{"compound": "orthorhombic Sb2Se3", "space_group": "Pnma, #62", "system": "tungsten interstitial defect, with the pure elements as reservoirs", "method": "rev-vdW-DF2 with HSE06 band edges", "remark": "a lower state may be missing; the guest may have taken a host atom's site; not checked against measurements", "formation energy ΔE_f with the Fermi level at the center of the bandgap [eV]": 1.96, "favoured charge state with the Fermi energy at the middle of the band gap [e]": 2}